Calculated properties

At the r²SCAN level, Cd2Mg2S3Te in R3m shows a formation energy of -1.12 eV atom⁻¹.
According to r²SCAN, lithium potassium bismuth chloride (LiK2BiCl6) in R3 has a formation energy of -1.80 eV atom⁻¹.
According to rVV10, bismuth selenide (BiSe2) in P-1 has a formation energy of -0.25 eV atom⁻¹.
At the MACE-MPA-0 (machine-learned potential) level, Zn3HgSn8 in Pm-3m shows a formation energy of 0.09 eV atom⁻¹.
At the optB88-vdW level, La2CP3 in Imm2 (remark: doubtful: it includes the strain energy of another functional's geometry) shows a formation energy of -0.67 eV atom⁻¹.
According to HSE, Mg2TeO5 in Cmcm has a formation energy of -1.94 eV atom⁻¹.
According to PET-OMAD-S (machine-learned potential), CGeSi4 in P3m1 has a formation energy of 0.26 eV atom⁻¹.
According to WC, vanadium indium oxide (VInO2) in R-3m (remark: doubtful: it includes the strain energy of another functional's geometry) has a formation energy of -1.76 eV atom⁻¹.
According to HSE, Al5Bi2AsSb2 in R3m has a formation energy of -0.21 eV atom⁻¹.
At the mBEEF level, GaAl4As4Sb in I-4m2 shows a formation energy of -0.52 eV atom⁻¹.
At the GGA-PBEsol level, SrCo3Ga2 in P6/mmm shows a formation energy of -0.15 eV atom⁻¹.
According to PBEsol+D3(BJ), cadmium mercury zinc selenide (CdHgZnSe3) in Cm (remark: doubtful: it includes the strain energy of another functional's geometry) has a formation energy of -0.39 eV atom⁻¹.
According to GGA-PBEsol, KRb4CuO2Se in P4/mmm has a formation energy of -1.07 eV atom⁻¹.
At the WC level, NaGeP in P63mc shows a formation energy of -0.31 eV atom⁻¹.
According to rMS-RPBEl, CsGaPH in P3m1 has a formation energy of -0.29 eV atom⁻¹.
At the r²SCAN+rVV10 level, intermetallic YMgLaAg in F-43m shows a formation energy of -0.14 eV atom⁻¹.
According to SCAN, palladium selenide (PdSe5) in P2/m (remark: doubtful: it includes the strain energy of another functional's geometry) has a formation energy of -0.11 eV atom⁻¹.
According to SCAN, CaPtGeH in P4/nmm (remark: doubtful: it includes the strain energy of another functional's geometry) has a formation energy of -0.79 eV atom⁻¹.
At the MACE-MPA-0 (machine-learned potential) level, intermetallic Y2ZnIn in P4/mmm shows a formation energy of -0.45 eV atom⁻¹.
At the vdW-DF-cx level, Ba2SrPbTe2S2 in P2/m shows a formation energy of -1.70 eV atom⁻¹.
According to GGA-PBEsol, intermetallic BaLa2Ru in R3m has a formation energy of -0.10 eV atom⁻¹.
According to r²SCAN+SOC, Fr4BiAsN4 in Fmm2 (remark: doubtful: it includes the strain energy of another functional's geometry) has a formation energy of -0.06 eV atom⁻¹.
According to r²SCAN+rVV10, strontium aluminum gallium germanide (SrAl2GaGe) in Imm2 (remark: doubtful: it includes the strain energy of another functional's geometry) has a formation energy of -0.34 eV atom⁻¹.
According to GGA-PBEsol, zinc cadmium sulfide (ZnCdS2) in I-42d has a formation energy of -0.73 eV atom⁻¹.
According to DFT-LDA, tantalum vanadium carbide (Ta3VC2) in Pm (remark: doubtful: it includes the strain energy of another functional's geometry) has a formation energy of -0.55 eV atom⁻¹.
According to RPA@r²SCAN, intermetallic LaTi2PdRh in I4mm has a formation energy of -0.51 eV atom⁻¹.
According to GGA-PBEsol, K2Ca2I5Br in P1 has a formation energy of -1.79 eV atom⁻¹.
According to r²SCAN, lanthanum iron molybdenum carbide (La2Fe3MoC4) in C222 has a formation energy of -0.01 eV atom⁻¹.
According to r²SCAN, intermetallic NbRu2Pt in P4/mmm has a formation energy of -0.45 eV atom⁻¹.
According to DFT-LDA, Hg3BeSeTe3 in Pmm2 (remark: doubtful: it includes the strain energy of another functional's geometry) has a formation energy of -0.19 eV atom⁻¹.
According to GGA-PBEsol, magnesium mercury zinc telluride (Mg2HgZnTe4) in I-42m has a formation energy of -0.54 eV atom⁻¹.
At the SevenNet-l3i5 (machine-learned potential) level, cadmium zinc sulfide (Cd4ZnS5) in I-4m2 shows a formation energy of -0.67 eV atom⁻¹.